Calculations on an O atom (of a hydroxyl; neighbours Ga at 1.90 Å (which has 4 O), In at 2.17 Å (5 O); H at 0.981 Å; 0.98 Å from the defect) at interstitial H (charge +1; as a hydroxyl; nearest metals Ga at 2.5 Å, Ga at 2.6 Å, In at 2.6 Å, Ga at 2.9 Å and Zn at 3.1 Å) in a-InGaZnO4 with LAK ΔSCF on r²SCAN geometries (remark: a learned potential made the glass; without the cell's charged background, about 0.2 eV higher per unit of positive charge) yield a XPS chemical shift ΔE_b of the O 1s level relative to its mean in the defect-free film of 1.96 eV.

Calculations on an O atom (in Cl3H2HfO3Ti; bonded to H and Hf; accepting an H bond from O) of the adsorbed product of the step Hf-O-H* + TiCl4 → Hf-O-TiCl3* + HCl (earlier: HfCl4 binds at O-H and loses Cl as HCl, then H2O replaces the grafted group's Cl with OH, releasing HCl (three times)) on α-cristobalite SiO2(101) with 4.9 single silanols per nm² (coverage 0.61 per nm²) with PBEsol ΔSCF on r²SCAN+rVV10 geometries (remark: not checked against measurements; the product may have lower forms) yield a shift in O 1s core ionisation energy relative to oxygen attached to 2 H in H2O gas of -1.72 eV.